Crystal, Symmetry, Case, Functional, Remark, Result, lab value
Sr3PtO4, "I4/mmm, tetragonal", same cell size and shape as Ba3PtO4, HSE06, without LO-TO splitting, highest optical phonon frequency at Γ 582 cm^-1, -
CaAuO2, "C2/m, monoclinic", same cell size and shape as SrAuO2, HSE06, -, calculated E_g (direct) 2.744 eV, -
C3ClN, "P21/m, monoclinic", -, rVV10, without LO-TO splitting, highest optical phonon frequency at Γ 2241 cm^-1, -
Ta3AlB8, "P6/mmm, hexagonal", -, r2SCAN, -, electrical resistivity at 300 K 16 micro-ohm cm, -
CuBi3O6, "P2/m, monoclinic", -, MACE-MPA-0 (machine-learned potential), without LO-TO splitting, highest optical phonon frequency at Γ 525 cm^-1, -
MgTaPd6, "P4/mmm, tetragonal", -, r2SCAN, -, calculated density 11.54 g/cm^3; average nearest-neighbor distance ⟨d_NN⟩ 2.748 Å; unit-cell edge length a 3.938 Å; c lattice constant 7.832 Å; mean Ta-site bond distance (CN = 12) 2.752 Å, -
Nb2WCN2, Amm2, -, PET-OMat-S (machine-learned potential), -, VRH shear modulus G 201.5 GPa; Young's modulus (Voigt–Reuss–Hill average) 501.1 GPa; ν_VRH 0.243; polycrystalline longitudinal elastic wave velocity v_l 7.596 km s⁻¹; polycrystalline transverse sound velocity 4.423 km s⁻¹; Debye temperature from elastic constants 656.6 K, -
InGa3PSb2As, "Pmm2, orthorhombic", -, r2SCAN+D3(BJ), -, average volume per atom 26 Å³/atom, -
Sc2S2Te, "Immm, orthorhombic", +1.5% equibiaxial strain in (100), PBEsol, without LO-TO splitting, highest optical phonon frequency at Γ 304 cm^-1, -
β-strontium cyanamide, -, at p = 6 GPa, LDA, -, reciprocal of the direction-averaged inverse hole effective mass 0.795 m_0, -
PCl3, P-1, -, r2SCAN+D3(BJ), -, E_form -0.9 eV/atom, -
AuZn2AlTe4, "I-42m, tetragonal", -, r2SCAN, doubtful, lattice contribution to the c-axis thermal conductivity at 300 K 1.323 W/m·K, -
AgCu2SbTe4, I-42m, -, r2SCAN, -, average volume per atom 30 Å³/atom, -
FeIr2, P-3m1, -, r2SCAN+SOC, -, density of states within about 0.4 eV of the Fermi energy 0.918 states/eV per atom; highest spin magnetic moment among all atomic sites 2.988 Bohr magnetons; largest magnitude of the atomic orbital moment μ_L 0.075 Bohr magnetons, -
TiAgCu4, F-43m, -, HSE06, -, density of states within about 0.2 eV of the Fermi energy 0.483 states/eV per atom, -
Ti2HgCl4, C2/m, -, rVV10, -, average volume per atom 25 Å³/atom, -
Y3AsS2, "P-3m1, trigonal", -, LDA+SOC, -, calculated VBM–CBM gap 0.0 eV, -
RbK2InCl4, "P2/m, monoclinic", +1.5% equibiaxial strain in (001), HSE06, -, calculated E_g (direct) 4.421 eV, -
PbBi2S4, "R-3m, rhombohedral", -, r2SCAN+rVV10, -, calculated density 6.836 g/cm^3; average nearest-neighbor distance ⟨d_NN⟩ 2.822 Å; unit-cell edge length a 4.062 Å; c lattice constant 38.43 Å; mean Pb-site bond distance (CN = 6) 2.945 Å, "PbBi2S4 (galenabismuthite, Pnma): density 7.04 g/cm³ (298 K, specific gravity)"
YCuSi, "P4/nmm, tetragonal", -, HSE06, -, E_form -0.7 eV/atom, -
Mg2SeTe, P4/mmm, -, HSE06, -, calculated VBM–CBM gap 1.4 eV, -
BaPb2V6O18, "C2, monoclinic", "[001], [010] shear strain component = +4.5%", HSE06, -, calculated VBM–CBM gap 4.1 eV, -
Mg2Cd2SeTe3, "Amm2, orthorhombic", -, LDA, -, E_form -0.6 eV/atom, -
Ag2MgGeSe2Te2, "C2, monoclinic", same cell size and shape as Ag2CdGeSe2Te2, PBEsol, without LO-TO splitting, highest optical phonon frequency at Γ 262 cm^-1, -
CaPd2P2, "P4/mmm, tetragonal", -, HSE03+SOC, -, density of states within about 0.2 eV of the Fermi energy 0.278 states/eV per atom, -
InGa3Sb2As2, "P3m1, trigonal", -, PBEsol, -, E_form -0.2 eV/atom, -
W2Ti2S7Se, "P3m1, trigonal", +1.5% equibiaxial strain in (0001), optB86b-vdW, -, calculated VBM–CBM gap 0.0 eV, -
wurtzite ZnSe, P63mc, at 2 GPa, mBJ, -, calculated VBM–CBM gap 3.0 eV, "ZnSe (wurtzite, P63mc) at ambient pressure: band gap 2.83 eV (300 K, direct)"
TaRhCu4, "F-43m, cubic", -, PET-OMat-S (machine-learned potential), -, polycrystalline longitudinal elastic wave velocity v_l 4.966 km s⁻¹; polycrystalline transverse sound velocity 2.556 km s⁻¹; Debye temperature from elastic constants 363.2 K, -
hafnium orthosilicate, "P63mc, hexagonal", -, HSE06, -, calculated E_g (direct) 6.363 eV, -
Ba3MgSe4, "Pm-3m, cubic", -, r2SCAN, -, calculated density 4.639 g/cm^3; average nearest-neighbor distance ⟨d_NN⟩ 3.229 Å; unit-cell edge length a 6.457 Å; average bond length from Mg to its 6 closest atoms 3.229 Å; average bond length from Ba to its 6 closest atoms 3.229 Å, -
NiAuIn4, "P4/mmm, tetragonal", -, PBEsol, -, incompressibility 85 GPa, -